Computed values

| formula | system | functional | remark | result |
|---|---|---|---|---|
| clean Si(001)-(2×1) with one As substituted at the closest like top-layer site that is not bonded to the reaction site | reaction Si2H6(g) → Si2H5* + H* (dissociative adsorption) at the two atoms of one dimer (bare Si and bare Si), 2.36 nm² cell | RPBE//r2SCAN+rVV10 | r2SCAN+rVV10 missed its lab check on barriers | ΔE‡ (from the adsorbed state) 0.23 eV; apparent activation energy (TS relative to the separated reactants) 0.32 eV; ΔE‡_rev 2.00 eV; effective energy barrier (largest climb from any state to any later state on the path) 0.32 eV |
| methylated amorphous SiO2 (a model of SiOCH), with 2.8 Si-CH3 and 1.4 OH per nm² | reaction OH* + toluidine → C7H8N* + H2O (toluidine = p-toluidine), 1.45 nm² cell | HSE06-D3(BJ)//r2SCAN+rVV10 | r2SCAN+rVV10 missed its lab check on barriers; one patch of a glass that a learned potential made; the slab may have a lower form | barrier height measured from the adsorbed state 1.99 eV; apparent barrier (transition state vs. separated reactants) 0.84 eV |
| Ge(100)-(2×1) with OH-Ge-Ge-H dimers, all oriented the same way along the row | reaction O-H* + SiMe3(NMe2) → O-SiMe3* + HNMe2 (first ligand exchange), 1.28 nm² cell | r2SCAN+rVV10 | this method missed its lab check on barriers | ΔE‡ (from the adsorbed state) 0.68 eV; apparent activation energy (TS relative to the separated reactants) -0.16 eV; reverse activation energy from the adsorbed products 1.12 eV; overall activation energy, largest rise from any state to a later one, with desorption included 0.68 eV |
| (0001) surface of fluorinated α-Al2O3, 10.2 F atoms/nm² | ligand transfer F* + SiCl2(CH3)2 → Cl* + SiFCl(CH3)2, which hands Cl to a top Al atom (originally bonded to 2 O and 2 F), 1.37 nm² cell | ωB97M-V//r2SCAN+rVV10 | r2SCAN+rVV10 missed its lab check on barriers; the starting site has a lower form | barrier height measured from the adsorbed state 0.53 eV; energy of the transition state relative to the isolated reactants -0.18 eV; reverse activation energy from the adsorbed products 0.61 eV; overall energy barrier, desorption included (largest energy rise from any state to any later state) 0.53 eV |
| otherwise clean Si(001)-2×1, strained by +3.0% in its plane | reaction BH2* → BH* + H* (decomposition of an adsorbed fragment; the group's H moves to a surface Si atom that is three or more bonds from its site, and its B atom bonds to a surface Si atom that is two bonds from its site) at the two atoms of one dimer (Si-BH2 and Si-H), 2.51 nm² cell | RPBE//r2SCAN+rVV10 | r2SCAN+rVV10 missed its lab check on barriers; a bare dimer is flat rather than buckled in some state; a spin crossing wasn't calculated; on this stretched face a flat dimer may be lower; the surface rearranged as it relaxed | Ea 2.14 eV |
| otherwise clean mixed-dimer InP(001)-(2×4) surface | reaction H2(g) + CH3* → H* + CH4(g) (exchange with a surface group; the molecule's H atom bonds to the surface group's C atom, and the rest of the molecule stays on the surface) at a surface In atom, a neighbouring P bears H, 2.77 nm² cell | RPBE//r2SCAN+rVV10 | not checked against measurements | ΔE‡ (from the adsorbed state) 1.90 eV; apparent activation energy (TS relative to the separated reactants) 1.92 eV; reverse activation energy from the adsorbed products 2.37 eV |
| clean Mo(110) | reaction H2 → H* + H* (dissociative adsorption), 1.12 nm² cell | rev-vdW-DF2//r2SCAN+rVV10 | r2SCAN+rVV10 missed its lab check on barriers | ΔE‡ (from the adsorbed state) 0.06 eV; apparent activation energy (TS relative to the separated reactants) -0.34 eV; ΔE‡_rev 1.07 eV |
| hydroxylated m-HfO2(-111), OH_t = 2.3 nm⁻² and OH_br = 2.3 nm⁻² (t = terminal, br = bridging) | reaction (O)2Hf(C5H5)(NMe2)* + H2O → (O)2Hf(C5H5)(OH)* + HNMe2 (co-reactant's ligand exchange; following O-H* + HfCp(NMe2)3 → O-Hf(C5H5)(NMe2)2* + HNMe2 and then O-H* + O-Hf(C5H5)(NMe2)2* → (O)2Hf(C5H5)(NMe2)* + HNMe2; the grafted Hf is bonded to three O of the surface), 1.31 nm² cell | RPBE//r2SCAN+rVV10 | r2SCAN+rVV10 missed its lab check on barriers; the barrier may be largely the molecule's release from another site | ΔE‡ (from the adsorbed state) 0.58 eV; apparent activation energy (TS relative to the separated reactants) 0.02 eV; reverse activation energy from the adsorbed products 1.44 eV; overall activation energy, largest rise from any state to a later one, with desorption included 0.58 eV |
| Ru(0001) with 8.9×10¹⁴ O/cm² on its terrace | etch step *RuO3 + *O → RuO4(g) (the Ru is an adatom, and takes O from the terrace), 1.01 nm² cell | RPBE//r2SCAN+rVV10 | not checked against measurements; a higher saddle may lie on the way; a lower path may exist | Ea 1.11 eV; reverse activation energy from the adsorbed products 0.07 eV; overall energy barrier, desorption included (largest energy rise from any state to any later state) 2.22 eV |
| otherwise Cl-covered Si(001)-2×1 | reaction H* + H* → H2(g) (recombinative desorption) at the two atoms of one dimer (Ge-H and Ge-H), 2.36 nm² cell | r2SCAN+rVV10 | this method missed its lab check on barriers | Ea 2.27 eV; reverse activation energy from the adsorbed products 0.81 eV |
| clean TiN (100) facet | reaction pyrrole → NC4H4* + H* (by N-H scission, with the H going to the surface's N), 1.16 nm² cell | rev-vdW-DF2//r2SCAN+rVV10 | r2SCAN+rVV10 missed its lab check on barriers | barrier height measured from the adsorbed state 0.61 eV; apparent barrier (transition state vs. separated reactants) -0.05 eV |
| amorphous TiO2 | reaction Ti-O + H2 → Ti-H + H-O of one molecule with one Ti-O bond, at the bond with the lowest transition state found | r2SCAN on r2SCAN+rVV10 geometries | barely checked against measurements; a learned potential made the glass; probably about 0.2 eV too low, to judge by coupled cluster on molecules; the search is unsure in glasses with a metal; reducing the cations instead may be far more favourable; the attacked bond doesn't fully break; includes the molecule's move from another atom, where it may react more easily | transition-state energy above the molecule's lowest state beside the bond 0.45 eV |
| amorphous Si3N4 film surface with NH2 and NH site densities of 4.3 and 4.3 nm⁻², respectively | reaction N-H* + SiH2I2 → N-SiH2I* + HI, 1.16 nm² cell | r2SCAN+rVV10 | this method missed its lab check on barriers; its edge-sharing tetrahedra may be unusually reactive; one patch of a glass that a learned potential made; the adsorbed molecule has a nearly broken bond; the slab has a lower form | barrier height measured from the adsorbed state 0.44 eV |
| NH2/NH3-terminated AlN(0001) (3:1 ratio, all topmost Al sites occupied) | etch step *Al + *NH2 + HF(g) → *Al-F + NH3(g) (HF turning NH2 into NH3), 1.00 nm² cell | RPBE//r2SCAN+rVV10 | not checked against measurements; a higher saddle may lie on the way; the polar slab has an unscreened field; the saddle covers only a later part of the step | barrier height above the first point on the reaction path 2.00 eV; E(TS) − E(separated reactants) 1.50 eV |
| H-covered diamond(001)-2×1 | reaction H* + H* → H2(g) (recombinative desorption) at the two atoms of one dimer (C-H and C-H), 1.01 nm² cell | rev-vdW-DF2//r2SCAN+rVV10 | r2SCAN+rVV10 missed its lab check on barriers; a spin crossing wasn't calculated; its electronic state is in doubt; the saddle may be that of another motion | Ea 4.67 eV; reverse activation energy from the adsorbed products 1.17 eV; overall activation energy, largest rise from any state to a later one, with desorption included 4.67 eV |
| otherwise bare Si(001)-2×1 with one P atom paired with the first atom in its dimer | reaction H* + H* → H2(g) (recombinative desorption) at neighbouring atoms of two dimers in one row (Si-H and Si-H), 2.36 nm² cell | RPBE//r2SCAN+rVV10 | r2SCAN+rVV10 missed its lab check on barriers; a bare dimer is flat rather than buckled in some state | Ea 2.04 eV; reverse activation energy from the adsorbed products 0.26 eV |